Calculated properties

H_i in a-In-Ga-Zn-O (In:Ga:Zn = 1:4:1), 174-atom sample no. 7; HSE06 + transition-state theory with r2SCAN prefactors (remark: a learned potential made the glass; the activation energy is too high, to judge by measurements); log₁₀(D₀ / cm² s⁻¹) for charge state +1, 100–400 °C -2.0
O-site vacancy in 2:1 In:Zn amorphous oxide (cation atomic ratio), 168-atom sample no. 5; HSE06 (relaxed in HSE06) + transition-state theory with r2SCAN prefactors (remark: a learned potential made the glass; not checked against measurements; corrected for the glass's own relaxation); log₁₀(D₀ / cm² s⁻¹) for charge state +2, 100–400 °C -0.5
H interstitial in amorphous InGaZnO$_4$, 168-atom sample no. 8; HISS + transition-state theory with r2SCAN prefactors (remark: a learned potential made the glass; the activation energy is too high, to judge by measurements; corrected for the glass's own relaxation); log₁₀(D₀ / cm² s⁻¹) for charge state +1, 100–400 °C -2.0
a-In-Ga-O (In:Ga = 2:1) containing an H_i defect, 180-atom sample no. 3; HISS + transition-state theory with r2SCAN prefactors (remark: a learned potential made the glass; the activation energy is too high, to judge by measurements); log₁₀(D₀ / cm² s⁻¹) for charge state +1, 100–400 °C -0.7